Computed values

bare TiN(100), one impact of a neutral 15 eV Ar atom, incident along the normal, aimed at a point 0.1 Å from the highest atom, which is N, on a line that passes 0.10 Å from N at the top and 0.10 Å from Ti 2.2 Å below the top, slab at 0 K, at the moment of the greatest force on the projectile by r2SCAN+rVV10 on r2SCAN geometries (remark: not checked against measurements; one trajectory, not a mean) → potential energy relative to the slab at rest and the projectile at infinity 9.86 eV